Calculated properties

compound  symmetry  case  theory  remark  result
ordered Ge0.1875Si0.8125  Pmm2  -  GGA-PBEsol  -  lattice parameter a 3.874 Å; b 7.748 Å; c 10.92 Å
TiZr2GeO8  C2/m  neutral point defect V_{O} (next to 1 Ge, 1 Ti and 1 Zr), 36-atom supercell  rSCAN  -  calculated largest energy gap near the Fermi level 1.480 eV; calculated E_LUMO − E_HOMO 1.480 eV
ordered Cu2Te0.5Se2.5  Pmmn  -  r²SCAN  -  density of electronic states g(E) within roughly 0.4 eV on either side of the Fermi level 0.576 states/eV per atom
thallous nitrite (10-10)  P3121  slab thickness = 15.9 Å  MS1  doubtful: the cells may differ in a second way, such as a distortion that only some of them made, so their differences needn't come from the stated change  calculated energy band gap 2.28 eV
Mn2Ta2O7  C2/m  (010) surface, 8.9 Å film  HSE12s  not the ground state  ionization potential 6.99 eV
KGeCl3  P-1  neutral Ge interstitial, 30-atom cell, from the pure elements  PET-OMat-S+D3(BJ) (machine-learned potential)  -  defect formation enthalpy ΔHf 2.01 eV
B4P2AsSb  P-4m2  neutral point defect B_{P}, 32-atom simulation cell, with respect to the elemental phases  vdW-DF2  -  defect formation enthalpy ΔHf 2.48 eV
GaCoMo  F-43m  point defect Re_{Mo}, 1 out of 8  GGA-PBEsol  doubtful  energy of substitution 0.82 eV
Ta2Sr4PN5  P1  two solute atoms near each other  MS-B86bl  doubtful: it includes the strain energy of another functional's geometry  E_int of the pair (< 0 for attraction) -0.572 eV
ordered HfS0.4Se1.2Te0.4  P3m1  point defect As_{Te} (site 1 of 2), 1 out of 6  rev-vdW-DF2  -  density of electronic states g(E) within roughly 0.4 eV on either side of the Fermi level 0.165 states/eV per atom
W4STe7  Pm  neutral S-on-Te antisite (site 5 of 7), 24-atom cell, from the pure elements  r2SCAN+rVV10+SOC  doubtful: it includes the strain energy of another functional's geometry  defect formation enthalpy ΔHf -1.24 eV
Rb2PBr5  -  (100) thin film, ~12 Å thick, indexed on the ordered crystal's axes  HSE06  -  calculated energy band gap 3.01 eV